DFT results

Q: What does MACE-MPA-0+D3(BJ) (machine-learned potential) give for SnHfSiO6 (space group P2) (remark: doubtful: the cell and its end members may not have kept one structure)?
A: The energy of mixing ΔE_mix (reference states: SnSi2O6 and SnHf2O6, both in space group C222) is 12.19 meV/atom.